Simulation summary

formula, symmetry, system, theory, remark, ΔE_sub [eV]
HfTiSe3Te, P21/m, "In substituting for Ti, 1 in 4", r²SCAN+D3(BJ), -, 2.60
TbIr3B2, P6/mmm, "S substituting for B, 1 in 12", PET-OMat-S (machine-learned potential), -, 1.44
rhombohedral Sc4RuCu2Ga, No. 166, "Sn replacing Ga (Sn_Ga), 1 out of 4", PET-OMAD-S (machine-learned potential), -, -0.03
wurtz-stannite Ag2CdGeS4, -, "Ga replacing Ag (Ga_Ag), 1 out of 8", BEEF-vdW, doubtful: it includes the strain energy of another functional's geometry, 0.25
cubic Rh2NiAl, No. 225, "Cu replacing Ni (Cu_Ni), 1 out of 8", r2SCAN, doubtful, -0.14
hexagonal MoNi3, No. 194, "W replacing Mo (W_Mo), 1 out of 6", optPBE-vdW, doubtful: it includes the strain energy of another functional's geometry, 0.00
hexagonal LaAuSb, No. 194, "Sn replacing Sb (Sn_Sb), 1 out of 12", optB86b-vdW, doubtful: it includes the strain energy of another functional's geometry, 0.47
orthorhombic SrCaMnSe3, No. 63, "Ag replacing Mn (Ag_Mn), 1 out of 6", r2SCAN, not the ground state, 1.77
rhombohedral Sc2SbTe, No. 166, "Mo replacing Sc (Mo_Sc), 1 out of 14", r²SCAN+SOC, doubtful: it includes the strain energy of another functional's geometry, 4.02
tetragonal Ba2Ca2PBiO, No. 107, "Sr replacing Ba (Sr_Ba) (6-fold site), 1 out of 10", optB88-vdW, doubtful: it includes the strain energy of another functional's geometry, -0.06
hexagonal perovskite BaNiO3, -, "Ga replacing Ni (Ga_Ni), 1 out of 6", r²SCAN+rVV10, doubtful: it includes the strain energy of another functional's geometry, -0.63
orthorhombic Si2CGe, No. 25, "Sn replacing Si (Sn_Si) (site 6 of 6), 1 out of 24", r2SCAN, -, 1.40